Computed values

Si(001)-(2×1)-Cl surface with the in-plane lattice strained −1.5% from its unstrained value, reaction GeH4(g) + Cl* → H* + GeH3Cl(g) (exchange with a surface group; the two bonds swap partners) at a surface Si atom, in-plane supercell area 2.29 nm² | HSE06-D3(BJ)//r2SCAN+rVV10 (remark: not checked against measurements) | adsorption energy before reaction (negative if bound): -0.19 eV | reaction energy after desorption of the gaseous product, relative to the separated reactants: 0.26 eV | ΔE_rxn from the separated reactants to the adsorbed products, prior to desorption: 0.27 eV